Compound, System, Functional, Remark, Energy cost of removing a neutral SiBr group with both fragment and surface held rigid [eV]
"Si(100)-(2×1), with one H on each dimer atom, then modified (H replaced by Br: 6.8 per nm²)", "recoil ejection of SiBr from the surface, kick along the outward normal to the group SiBr as a whole, which has 3 Si-Si bonds to the surface and whose Si lies 2.10 Å below the highest atom, 1.18 nm² cell at 0 K", r²SCAN+rVV10 on r²SCAN geometries, the same calculation in r2SCAN missed its lab check on differences between elements' cohesive energies, 6.47